First-principles data

## Pt2NiPdAu2Ga2 (P4mm)
PET-OMat-S (machine-learned potential) results
excess enthalpy over a mechanical mixture of P4mm PtPdAuGa and P4mm PtNiAuGa: 16.53 meV atom⁻¹